[r2SCAN meta-GGA] ZrTiCaSrO6 (space group F-43m): effective mass of electrons = 0.63 m_0
[DFT (PBEsol)] CuAu-ordered AlGaN2 (space group P-4m2): effective mass of electrons = 0.24 m_0
[DFT (PBE)] InGaAl2N4 (space group P3m1), -1% biaxial strain in the (11-20) plane: effective mass of electrons = 0.26 m_0
[r2SCAN meta-GGA] Mg2GeSiO6 (space group Cc): effective mass of electrons = 0.46 m_0
[DFT (PBE)] Pb7S6Se (space group C2/m), +2% uniaxial strain along [001] (remark: doubtful): effective mass of electrons = 0.15 m_0
[DFT-LDA] InAlSc4N6 (space group C2): effective mass of electrons = 0.40 m_0
[DFT (PBEsol)] Zr2LuCsO6 (space group Amm2), at 1.5 GPa: effective mass of electrons = 1.11 m_0
[DFT (PBE)] CSiO4 (space group P6_3): effective mass of electrons = 0.58 m_0